| compound | space group | case | functional | remark | formation enthalpy [eV] |
|---|---|---|---|---|---|
| chalcopyrite silver indium sulfide | - | neutral In-on-Ag antisite (InAg), 32-atom simulation cell, with respect to the elemental phases | MACE-MPA-0 (machine-learned potential) | - | 0.39 |
| GeSi2C2Sn | P3m1 | neutral interstitial H (H_{i}), 24-atom simulation cell, with respect to the elemental phases | PBE | doubtful: it includes the strain energy of another functional's geometry | 0.41 |
| HfPtSi | F-43m | neutral Si vacancy (VSi), 24-atom simulation cell, with respect to the elemental phases | rSCAN | doubtful: it includes the strain energy of another functional's geometry | 3.70 |
| NaBeSb | P6_3/mmc | neutral Sb vacancy (VSb), -1.6% biaxial (0001) strain, 24-atom supercell, elemental reference states | MACE-MPA-0 (machine-learned potential) | - | 3.78 |
| Rb3NaMg4F12 | Im-3m | neutral interstitial H (H_{i}), 40-atom simulation cell, with respect to the elemental phases | MACE-MPA-0 (machine-learned potential) | - | 2.76 |
| GaAlS3 | R3c | neutral S vacancy (VS), 40-atom simulation cell, with respect to the elemental phases | r²SCAN+D3(BJ)-ATM | doubtful: it includes the strain energy of another functional's geometry | 2.96 |
| WMoSTe3 | P3m1 | neutral interstitial W (W_{i}), 24-atom simulation cell, with respect to the elemental phases | LDA | doubtful: it includes the strain energy of another functional's geometry | 3.75 |
| TiNb3Al2C2 | P3m1 | neutral interstitial Nb (Nb_{i}), 32-atom simulation cell, with respect to the elemental phases | PBE | - | 3.51 |
| PtNiTe2 | P-3m1 | neutral Pt-on-Ni antisite (PtNi), 36-atom simulation cell, with respect to the elemental phases | MACE-MPA-0 (machine-learned potential) | - | 0.07 |
| Ga3PAs2 | P3m1 | neutral P vacancy (VP) (site 2 of 2), 36-atom simulation cell, with respect to the elemental phases | PBE | - | 3.18 |
| InBPSb | R3m | neutral P vacancy, 28-atom cell, from the pure elements | PBE | - | 1.71 |
| tungsten diarsenide | C2/m | neutral As vacancy (VAs) (8-fold site), 36-site supercell, μ_As at the As-rich limit | AM05 | doubtful: it includes the strain energy of another functional's geometry | 2.65 |